Formula  Case  Functional  Remark  log_10 of the elementary rate constant k in s⁻¹ for passage over the barrier at T = 100 °C  log_10 of the elementary rate constant k in s⁻¹ for passage over the barrier at T = 200 °C  log_10 of the elementary rate constant k in s⁻¹ for passage over the barrier at T = 300 °C  log_10 of the elementary rate constant k in s⁻¹ for passage over the barrier at T = 400 °C
α-cristobalite SiO2(101) surface with 4.9 single silanol groups/nm²  reaction O-Zr(NEtMe)3* → O-ZrH(NEtMe)2* + MeN=CHMe (β-hydride elimination; following O-H* + Zr(NEtMe)4 → O-Zr(NEtMe)3* + HNEtMe; the grafted Zr is bonded to one O and one OH of the surface), 1.63 nm² cell  transition-state theory on HSE06-D3(BJ)//r2SCAN+rVV10  not checked against measurements; the products lie above the transition state  -8.3  -3.9  -1.0  1.0